{"compound": "TiAlLaSrO6", "space_group": "P4mm, tetragonal", "system": "(101)-oriented surface", "method": "DFT-r2SCAN", "surface energy per unit area [J/m2]": 1.48}